Simulation summary

| Crystal | System | Theory | Remark | ¹⁷⁷Hf Fermi contact hyperfine interaction [MHz] | Axial part (A∥ − A_iso)/2 of the ¹⁷⁷Hf hyperfine tensor [MHz] |
|---|---|---|---|---|---|
| monoclinic HfO₂ | Ta at an interstitial site (Taᵢ), charge 0, spin 1/2, about C1 symmetry, nucleus: Hf with 7 O at 2.03 to 2.26 Å, 5.19 Å from the atom with the most spin | r²SCAN on HSE06 geometries | hardly checked against measurements for such a metal; the orbital term is left out, and may be large; the isotropic part lacks core polarization | 11.0 | 0.44 |